We ran r²SCAN on HfNi4Cu (space group F-43m) and found that its ΔEf is -0.35 eV per atom.
We ran r2SCAN+rVV10 on orthorhombic F6NO2P (space group Cmmm, orthorhombic) and found that its ΔEf is -1.99 eV per atom.
We ran r2SCAN+rVV10 on cubic ordered CsSn0.5Ge0.5Br3 (space group Fm-3m, cubic) and found that its ΔEf is -1.29 eV per atom.
We ran r²SCAN on SrAgRu2O8 (space group C2/m) and found that its ΔEf is -1.17 eV per atom.
We ran r²SCAN on orthorhombic EuS3Zr (space group Pnma, orthorhombic) and found that its ΔEf is -2.10 eV per atom.
We ran r2SCAN+rVV10 on C17H19ClN2O3 (space group C2) and found that its ΔEf is -0.20 eV per atom.
We ran r2SCAN+rVV10 on trigonal ClFr3H2 (space group P-3m1, trigonal) and found that its ΔEf is -0.89 eV per atom.
When tetragonal CaGeP2 (space group I-42d, tetragonal) is calculated with r²SCAN, the ΔEf is -0.64 eV per atom.